Simulation summary

Compound	Space group	Case	Theory	Remark	Result
WF6 on 4H-SiC(000-1) terminated by one H atom per surface C atom	-	molecularly adsorbed at 1.02 per nm²	r2SCAN+rVV10	not checked against measurements; the gap nearly closes, so it's sensitive to the cell and method	adsorption energy, negative when adsorption is favourable -0.41 eV
monoclinic Ga2O3	-	point defect Zn_i, q = +2, w/o free-carrier scattering, directional avg.	r2SCAN + T-matrix and Boltzmann transport	this method missed its lab check on dopants that give free carriers; the defect's scattering is probably a little low	phononic thermal conductivity at 300 K with 1 × 10¹⁷ defects per cubic centimeter 18.7 W/(m K); phononic thermal conductivity at 300 K with 1 × 10¹⁸ defects per cubic centimeter 18.6 W/(m K); phononic thermal conductivity at 300 K with 1 × 10¹⁹ defects per cubic centimetre 17.7 W/(m K); k_ph (300 K, defect conc. 1e20 cm⁻³) 13.2 W/(m K); κ_L at 300 K with 1 × 10²¹ defects/cm³ 6.69 W/(m K)
interstitial Ag atom in organosilicate glass (SiCOH) with one methyl per three Si atoms	-	q = +1 e, Fermi level in mid-gap, arithmetic mean over the global-minimum sites of the cells	DFT-r2SCAN	not checked against measurements; the glass is a bond-switching model	solution energy with bulk silver as the reference state 1.98 eV; solution energy relative to an isolated Ag atom -0.89 eV
Ag-segregated Ru(0001)/TaN(0001) coincidence interface, with TaN in the WC prototype and N-terminated	-	most open Ru site, solute density 1/1.01 nm⁻², coincidence cell 16:13, twist 13.9°, ε(TaN) = 2.2%, 2.2%	DFT-r2SCAN	not checked against measurements; an idealized interface, with no sites tried inside the TaN	impurity segregation energy with respect to the substitutional position in bulk Ru (negative = attractive) -0.10 eV
the reaction CHC(O)CHCO* → CC(O)CHCO* + H* on Rh(100)	-	-	harmonic transition-state theory on RPBE//rev-vdW-DF2	-	decadic logarithm of the forward rate coefficient in s⁻¹ at 200 °C 9.3; decadic logarithm of the forward rate coefficient in s⁻¹ at 300 °C 10.1; decadic logarithm of the forward rate coefficient in s⁻¹ at 400 °C 10.7; log₁₀(k_−1/s⁻¹), reverse step, per site with θ = 1 for each reacting adsorbate, T = 300 °C 7.1
short-circuited Ru(0001)/wurtzite AlN(0001)/Ru(0001) capacitor	-	8 cation planes thick, hcp Ru strained to fit the film, abrupt single-domain model, with 1 N added for each outermost cation at its top interface, polarized toward the top interface, at the interface that the polarization points away from	r2SCAN+rVV10	not checked against measurements	2D density of N(film)···Ru(electrode) close contacts 12.0 per nm²; shortest contact distance between film N and electrode Ru atoms 2.19 angstrom; average N–Ru contact length (N in the film, Ru in the electrode) 2.20 angstrom; 2D density of Al(film)···Ru(electrode) close contacts 16.0 per nm²; shortest contact distance between film Al and electrode Ru atoms 2.82 angstrom; average Al–Ru contact length (Al in the film, Ru in the electrode) 2.92 angstrom
organosilicate glass (SiCOH) with CH2 as a quarter of its bridges (modelled as Si32C16O48H32)	-	reaction Si-C + H2S → Si-SH + H-C of one molecule with one Si-C bond, at one 1.85 Å bond picked for a low transition state, with the attacked Si bonded to 2 O and 2 C, and the leaving C to 2 H and 2 Si at angles of 106°, 111° and 114° to the bond	rev-vdW-DF2 on r2SCAN+rVV10 geometries	the same calculation in r2SCAN+rVV10 missed its lab check on reaction energies; the glass is a bond-switching model	reaction energy relative to the gas-phase molecule and the pristine glass (negative = exothermic) 0.45 eV
interstitial-type H defect near the boundary of non-crystalline La2O3 on non-crystalline SiO2	-	4.0 Å deep in the a-La2O3 layer measured from interface 1, with bonds to 1 La and 1 O when charged +1, and to 3 La when charged -1	DFT-HSE06	one site in one model; includes a wider rearrangement of the stack; this method missed its lab check	thermodynamic charge-state transition energy (+1/-1) measured from the valence band top of amorphous La2O3 3.36 eV; E_c − E(+1/-1), amorphous La2O3 1.36 eV; thermodynamic charge-state transition energy (+1/-1) measured from the valence band top of amorphous SiO2 5.48 eV; E_c − E(+1/-1), amorphous SiO2 1.99 eV
cubic Al4Sb3As	P-43m	point defect Cl_Sb, ordered phase of the alloy	DD-RSH-CAM	-	highest stable charge q 2 e; q_min (lowest stable charge state) 0.00 e
amorphous In-Ga-Zn oxide (In:Ga:Zn = 1:4:1)	-	O atom (bonded to 1 In, 1 Ga and 2 Zn; 3.80 Å from the defect) at an O vacancy (charge 0; the missing O was bonded to 3 Ga; nearest metals Ga at 2.2 Å, Ga at 2.3 Å, Ga at 2.3 Å, Zn at 2.8 Å and Ga at 3.1 Å)	DFT-r2SCAN	such values missed their lab check; a learned potential made the glass; includes a lasting rearrangement of the glass	¹⁷O QCC (C_Q) -3.22 MHz; asymmetry parameter η of the electric field gradient tensor 0.61
F-terminated m-HfO2(-111) (18.3 F nm⁻²)	-	C atom (bonded to 3 H and N; one of 6 alike) of intact adsorbed ZrCp(NMe2)3, at a coverage of 0.76/nm²	r2SCAN+rVV10	the surface is metastable, as it has a lower form; partly dissociated, with a bond stretched by over 18%; a bond of the surface opens	bond distance R(C–H) 1.09 angstrom; bond distance R(C–N) 1.48 angstrom; z coordinate relative to the highest non-hydrogen atom of the slab without adsorbate 2.0 angstrom
non-crystalline silicon oxycarbide containing 9 atom % C but no H (simulation cell Si42C10O64)	-	reaction Si-C + HBr → Si-Br + H-C of one molecule with one Si-C bond, at a 1.89 Å scissile bond chosen as representative, where the attacked silicon has 2 O and 2 C ligands and the leaving carbon binds 4 Si, its other bonds at 82°, 112° and 120° to this one	r2SCAN+rVV10	this method missed its lab check on reaction energies; the glass is a bond-switching model	Gibbs free energy of reaction at 25 °C with each gas at 1 bar 1.93 eV; Gibbs free energy of reaction at 400 °C with each gas at 1 bar 2.54 eV; Gibbs free energy of reaction at 900 °C with each gas at 1 bar 3.34 eV